[r2SCAN+rVV10] tetragonal CuPtNa (space group P4/nmm): mass density = 8.79 g cm⁻³, formation energy ΔEcp relative to the most competing phases = 330 meV atom⁻¹, atomisation energy per atom = 3.68 eV per atom, electronic DOS g(EF) = 0.28 per eV per atom
[DFT (r2SCAN)] monoclinic GaBeTa (space group C2/m): mass density = 10.91 g cm⁻³, formation energy ΔEcp relative to the most competing phases = -46 meV atom⁻¹, atomisation energy per atom = 5.21 eV per atom, electronic DOS g(EF) = 0.11 per eV per atom
[hybrid DFT (HSE06)] chalcopyrite ZnGeAs2, elements: As and Ge: energy cost of the most favourable interchange of one arsenic atom and one germanium atom = 1.37 eV
[r2SCAN+rVV10] ZrNbAl6 (space group P4/mmm), (101) surface: electron work function = 4.42 eV
[DFT (r2SCAN)] RhSi29N40 (space group Pm), (100) surface (remark: may be polar): surface energy = 2.37 J/m2
[r2SCANh] triclinic Cd15Mg8GeS24 (space group P1): volume per atom = 24.4 Å^3/atom
[r2SCAN+rVV10] cubic HgSc3O (space group Pm-3m): crystal elongation from the Wulff construction = 1, ECS flatness = 1, area fraction of the dominant facet family in the Wulff shape = 40 %, area-weighted mean surface energy from the Wulff construction = 1.709 J/m2, 5 nm particle formation energy = -1.447 eV per atom, sphericity of the Wulff shape = 0.96
[optB86b-vdW] YSBr (space group Pmmn): mass density = 3.84 g cm⁻³, formation energy ΔEcp relative to the most competing phases = 3 meV atom⁻¹ [lab value: density = 3.79 g/cm³ (FeOCl type, X-ray density)]
[DFT (r2SCAN)] rhombohedral MnCa4O6 (space group R-3c): shear elastic modulus = 73 GPa, Young's modulus = 182 GPa
[DFT (r2SCAN)] hexagonal Al9Ni2Rb (space group P6/mmm): ΔHf = -0.29 eV per atom
[DFT (r2SCAN)] (100)-oriented orthorhombic Sc2CaO4 surface (space group Pnma): surface energy = 1.33 J/m2
[DFT (r2SCAN)] monoclinic Ni5B2 (space group C2/c), S at an interstitial site: effective volume of one added sulfur atom = 14.1 Å³, change in the cell's net magnetic moment due to a single sulfur interstitial = 0.00 Bohr magnetons
[r2SCAN, against HSE06's band edges] trigonal Bi2CaO6 (space group P-31m), C at an interstitial site: donor ionization energy = 0.47 eV
[r2SCANh] La24LuGa7O48 (space group Cm): calculated band gap = 5.22 eV
[DFT (r2SCAN)] spinel Zn2SnO4 (space group Fd-3m): volume per atom = 11.5 Å^3/atom
[DFT (r2SCAN)] Mn2Co3Si (space group Cmmm): ΔHf = -0.33 eV per atom
[DFT (r2SCAN)] LaMnGe2 (space group P21/m): ΔHf = -0.63 eV per atom
[DFT (r2SCAN)] rhombohedral Sr4BaO5 (space group R-3m): mass density = 5.25 g cm⁻³, formation energy ΔEcp relative to the most competing phases = 14 meV atom⁻¹, atomisation energy per atom = 5.26 eV per atom
[r2SCAN+rVV10] tetragonal scheelite BiVO4 (space group I41/a) (remark: no self-trapped carrier was found): EST (hole) = 0.00 eV
[r2SCAN+U] tetragonal TaMn7Ba24O40 (space group I-4m2) (remark: the magnetic order is undecided): net magnetization = 0.06 μB/atom
[DFT (r2SCAN)] (331)-oriented half-Heusler MgLiSb surface: surface energy = 0.56 J/m2
[DFT (r2SCAN)] ZrCuGa2 (space group P4/mmm), (211) surface: electron work function = 3.80 eV
[DFT (r2SCAN)] (100)-oriented A15 V3As surface: electron work function = 3.78 eV
[r2SCAN+rVV10] monoclinic SnPdSe3 (space group C2/m): mass density = 5.80 g cm⁻³, formation energy ΔEcp relative to the most competing phases = 46 meV atom⁻¹, atomisation energy per atom = 3.58 eV per atom